Computed values

## BaSrRu2O6 [Imm2]
r²SCAN results
density of states within about 0.2 eV of the Fermi level: 0.215 states/eV per atom
spin polarisation near the Fermi level: -92.11 %
largest spin moment on one atom: 1.083 μB